Calculated properties

LDA run on Al4Ta2Zr in I4/mmm, #139, neutral Al antisite on the Zr site, vs. pure elements, 28 atoms/cell (remark: doubtful: it includes the strain energy of another functional's geometry) finished: E_f = 2.90 eV
r2SCAN run on Ti2Sn in I4/mmm, (001) surface, 18.0 Å film finished: work function = 3.54 eV
MS-B86bl run on (100) Al2Ir2La surface in P4/nmm, #129, slab thickness = 10.7 Å (remark: doubtful: it includes the strain energy of another functional's geometry) finished: surface formation energy = 1.63 J m-2
PBEsol run on RbKAu2 in Amm2, (110) surface, 10.0 Å film finished: conduction band minimum below the vacuum level = 2.71 eV
r2SCAN+rVV10 run on Al5Ni4Ti in P4/mmm, #123, Ag dopant on a Ni site (site 2 of 2), 1 in every 16 substituted finished: electronic DOS in a window of about ±0.4 eV centered on the Fermi energy = 0.468 states/eV per atom
r2SCAN run on (110) Zn4Pt5Fe surface in P4/mmm, #123, slab thickness = 4.0 Å finished: electronic DOS in a window of about ±0.2 eV centered on the Fermi energy = 0.434 states/eV per atom, spin polarization near the Fermi level = -21.80 %, largest local spin magnetic moment μ_spin = 3.431 μB
N12 run on InRhRuTi in F-43m, #216 finished: electronic DOS in a window of about ±0.2 eV centered on the Fermi energy = 0.157 states/eV per atom, average vF = 3.239 10⁵ m/s
HSE06 run on Sc3In2Al2N7 in R3m, O substituting for N (site 7 of 7), 3.57% O finished: calculated largest gap near EF = 1.950 eV, calculated energy gap between occupied and unoccupied states = 0.000 eV